Within r2SCAN + spin-orbit coupling, mobile holes (h⁺) in Mg₄Se₃S (No. 31) is found to have a Seebeck coefficient at 600 K and a carrier concentration of 1e+18 cm⁻³ of 688 μV/K, a Seebeck coefficient at 600 K and a carrier concentration of 1e+19 cm⁻³ of 490 μV/K, a Seebeck coefficient at 600 K and a carrier concentration of 1e+20 cm⁻³ of 297 μV/K and a Seebeck coefficient at 600 K and a carrier concentration of 1e+21 cm⁻³ of 126 μV/K.